1. trigonal WCo4Al (space group P-3m1, No. 164), point defect Mn(Co) (site 2 of 3), substituted fraction x = 1/24: r2SCAN (remark: doubtful) substitution energy -0.07 eV
2. orthorhombic Y2Pt3PdGa4 (space group C222, No. 21), point defect Ge(Ga) (site 2 of 3), substituted fraction x = 1/12: PBEsol substitution energy 0.12 eV
3. InBiS, Te substituting for S in a sheet, 1 in 12: PBEsol+D3(BJ) (remark: doubtful: it includes the strain energy of another functional's geometry) substitution energy 0.84 eV
4. rhombohedral LiLa2FeO6 (space group R-3, No. 148), point defect Y(La), substituted fraction x = 1/8: MS0 (remark: not the ground state; doubtful: it includes the strain energy of another functional's geometry) substitution energy 0.31 eV